First-principles data

* monoclinic tin silicide (SnSi3) [P2/m], (100) surface plane, 17.1 Å film, hydrogen-capped: DFT (LDA) ionization energy 4.47 eV
* Janus SnSSe [P3m1], two-dimensional structure, 5 layers: PBE+D3(BJ) (remark: doubtful) ionization energy 6.36 eV
* Hf2Zr2Se5S3, two-dimensional structure: DFT-PBEsol ionization energy 5.70 eV
* GaAs (gallium(III) arsenide), (110) surface plane, 8.0 Å film: PBE+SOC ionization energy 4.85 eV; vs expt.: ionisation energy = 5.56 eV ((110) face)